Simulation summary

NiMg₅O₆ [C2/m, no. 12], neutral missing oxygen atom (site 1 of 2), 36-atom supercell by DFT-r2SCAN → average outward relaxation of the first-neighbor shell around the defect -0.005 angstrom, maximum host-atom displacement 0.210 angstrom
VLaBaO₄ [Cmcm, no. 63] by DFT-r2SCAN → ρ_calc 6.507 g/cm3, average distance from each atom to its closest neighbor 2.164 angstrom, a-axis length 5.534 angstrom, unit cell dimension b 12.98 angstrom, cell length c 5.559 angstrom, mean nearest-neighbour (NN) distance of barium for a coordination number of 9 2.747 angstrom
GeO, Al substituting for Ge in a sheet, 12.5% Al by DFT-PBEsol (remark: doubtful) → theoretical largest eigenvalue gap in the neighborhood of the Fermi level 1.378 eV
W₄Mo₄Nb₂Ta [C2/m, no. 12] by r2SCAN+rVV10 (remark: doubtful: it includes the strain energy of another functional's geometry) → energy of mixing ΔE_mix (reference states: TaNb₂W₈ and TaNb₂Mo₈, both in space group C2/m) -10.12 meV per atom
Cr₂AgScO₈ [I-4m2, no. 119], neutral missing chromium atom (site 1 of 2), supercell size: 36 atoms, reference: pure elements by DFT-HSE06 → defect formation enthalpy ΔHf 8.74 eV
La₂BaS₄ [I-42d, no. 122], strontium incorporated on the barium sublattice, 1 of 4 replaced by DSH → theoretical largest eigenvalue gap in the neighborhood of the Fermi level 3.387 eV, theoretical E_LUMO − E_HOMO 3.387 eV
Ag₃Pd₃CaSr₂Ba₃ [C2, no. 5] by DFT-PBEsol → B0 35 GPa
Au₅ScY₄ [P4/mmm, no. 123], (110)-oriented surface, 9.9 Å thick film by HISS (remark: doubtful) → density of states within about 0.2 eV of the Fermi energy 0.750 states/eV per atom